Computed values

With r²SCAN+rVV10, we obtain for one NO molecule in OSG (SiCOH) with a Si-CH2-Si to Si-O-Si ratio of 1:3 (Si32C16O48H32 cell) (one simulation cell's bottleneck, Si10C3O7 ring, centered 1.62 Å from the closest atom of the pristine glass, closest contact O···H = 2.10 Å) (remark: not checked against measurements; the glass is a bond-switching model; the search can miss sites where the gas takes an electron or reacts) a barrier to permeation (highest point of the easiest path through the glass, relative to the free gas) of 0.56 eV, a barrier to diffusion (highest point of the easiest path through the glass, relative to the lowest site) of 0.91 eV and a zero-point correction to the barrier to permeation of 0.05 eV.